First-principles data

| formula | space group | method | remark | formation energy per atom [eV/atom] |
|---|---|---|---|---|
| ScHfPd4Si2 | Amm2 | DFT (r2SCAN) | - | -0.90 |
| MgSc2ZrO6 | R3 | DFT (r2SCAN) | - | -3.64 |
| Tl2YBiS4 | Imma | DFT (PBEsol) | - | -0.85 |
| Al4As3Sb | P-4m2 | DFT (LDA) | doubtful: it includes the strain energy of another functional's geometry | -0.36 |
| CaAg2Sn2 | I4/mmm | PET-OMat-S (machine-learned potential) | - | -0.29 |
| BaSBr | C2/m | WC | - | -1.78 |
| Ac2SH4 | R-3m | SevenNet-0 (machine-learned potential) | - | -1.06 |
| Ga6AlNSb6 | Imm2 | hybrid DFT (HSE06) | - | -0.15 |
| Cd3SeTe2 | I4/mmm | SevenNet-0 (machine-learned potential) | - | -0.36 |
| LiRuS3 | R-3 | DFT (r2SCAN) | - | -0.55 |
| Sc4AsTe4 | C2/m | DFT (LDA) | - | -1.36 |
| MnPd5 | Amm2 | MACE-MPA-0 (machine-learned potential) | - | -0.15 |
| Sc2Rh4ZnSn | R-3m | rev-vdW-DF2 | doubtful: it includes the strain energy of another functional's geometry | -0.80 |
| Pt4Cu3 | R3 | r2SCAN-L | doubtful: it includes the strain energy of another functional's geometry | -0.11 |
| Fe2VCSn | P4/mmm | LAK | not the ground state; doubtful: it includes the strain energy of another functional's geometry | 0.13 |
| Rb2TeAt6 | I4/m | r2SCAN+rVV10 | doubtful: it includes the strain energy of another functional's geometry | -0.98 |
| TiPt2Al | Fm-3m | DFT (PBEsol) | - | -0.93 |
| In3AlN3Sb | Pm | optPBE-vdW | doubtful: it includes the strain energy of another functional's geometry | -0.09 |
| TaPt4Se8Te2 | P3m1 | HSE06+D3(BJ) | doubtful: it includes the strain energy of another functional's geometry | -0.39 |
| Y3Co3In | Cmcm | DFT (r2SCAN) | - | -0.22 |
| Heusler NbCo2Al | - | DFT (r2SCAN) | - | -0.49 |
| ZrTl6 | Fm-3m | hybrid DFT (HSE06) | - | 0.09 |
| AuBi3O6 | P2/m | SevenNet-l3i5+D3(BJ) (machine-learned potential) | - | -1.02 |
| Ru3Co3Pt2Ni2 | P4mm | MACE-MPA-0 (machine-learned potential) | - | 0.07 |